tetragonal CuO3P (P42/mnm) was studied in SCAN0, where its calculated smallest direct gap equals 3.280 eV.
monoclinic Ag2SSnTe3Zn (Cm) (+2% isotropic strain within the (001) plane) was studied in LDA, where its reflectance at 589 nm equals 28.69 %, its refractive index at 589 nm equals 3.091, its extinction coefficient at 589 nm equals 0.776, its refractive index at 193 nm equals 1.454 and its extinction coefficient at 193 nm equals 2.085.